DFT results

## (100)-oriented Zn₂TaN₃ surface [#36]
r²SCAN results
remark: on (100), C next to Zn, H to N and Ta
barrier to splitting gaseous CH4 in r2SCAN: 1.11 eV
barrier to splitting adsorbed CH4 in r2SCAN: 1.26 eV
transition-state energy for splitting CH4 in r2SCAN: 1.11 eV

## (103)-oriented ThRh₂Ge₂ surface [#139]
r²SCAN results
remark: on (103), C next to Th, H to Rh and Th
barrier to splitting gaseous CH4 in r2SCAN: 1.14 eV
barrier to splitting adsorbed CH4 in r2SCAN: 1.34 eV
transition-state energy for splitting CH4 in r2SCAN: 1.14 eV
energy of CH4's fragments side by side in r2SCAN: 1.11 eV

## (010)-oriented Y₈Zr₄Co₅Al surface [#71]
r²SCAN results
remark: on (010), next to Zr
barrier to splitting gaseous CH4 in r2SCAN: 0.42 eV
barrier to splitting adsorbed CH4 in r2SCAN: 0.66 eV
transition-state energy for splitting CH4 in r2SCAN: 0.42 eV

## (100)-oriented tetragonal γ-LiAlO₂ surface
r²SCAN results
remark: on (100), C next to Al, H to Li and O
barrier to splitting gaseous CH4 in r2SCAN: 0.86 eV
barrier to splitting adsorbed CH4 in r2SCAN: 1.07 eV
transition-state energy for splitting CH4 in r2SCAN: 0.86 eV